With the Bethe-Salpeter equation (on r2SCAN's bands), we obtain for Hg(NH₂)Cl (ammoniated mercury) [#51] a singlet–triplet exchange splitting of the lowest exciton of 116.9 meV and an Eb^BSE (lowest singlet exciton) of 0.483 eV. Calculations on Na₂AlRhO₄ [#12] with the Bethe-Salpeter equation (on r2SCAN's bands) yield a singlet–triplet exchange splitting of the lowest exciton of 463.2 meV, an Eb^BSE (lowest singlet exciton) of 1.785 eV and an energy of the first bright exciton relative to the lowest singlet exciton of 1257 meV. With the Bethe-Salpeter equation (on r2SCAN's bands), we obtain for Hg₂SbF₇ [#63] a singlet–triplet exchange splitting of the lowest exciton of 705.0 meV, an Eb^BSE (lowest singlet exciton) of 0.878 eV and an energy of the first bright exciton relative to the lowest singlet exciton of 280 meV.